Computed values

CsAtBr4 in C2/c was studied in r2SCAN+rVV10 shifted to the HSE06 gap, where its onset of direct absorption at 1 per μm equals 3.13 eV, its calculated onset above band gap equals 0.26 eV, its onset of direct absorption at 10 per μm equals 3.58 eV, its direct absorption at 589 nm equals 0.00 per μm and its efficiency of an ideal solar cell 0.5 μm thick by direct absorption equals 3.3 %.